Calculated properties

formula	space group	case	method	orientationally averaged κph at T = 300 K from the BTE with HSE06 force constants and an artificial mass for one element [W/(m·K)]	κL along the highest-κL direction with one element's mass modified (BTE, HSE06, 300 K) [W/(m·K)]	lattice thermal conductivity along the least conductive direction at 300 K (BTE, HSE06, atomic mass of one element changed) [W/(m·K)]	lattice thermal conductivity anisotropy ratio κ_max/κ_min at 300 K (BTE, HSE06, one element's mass changed)	directionally averaged lattice thermal conductivity of the isotopically pure crystal at 300 K from the Boltzmann transport equation using HSE06, with an altered atomic mass for one element [W/(m·K)]	HSE06-BTE average phonon linewidth normalized by frequency at 300 K with mass substitution on one element [%]
Mg2InAsN4	Pmn21	temperature: 300, mass of: As, mass: 209.0	Boltzmann equation in the hybrid HSE06, with As's mass set to 209	47.62	58.30	34.27	1.70	48.36	0.52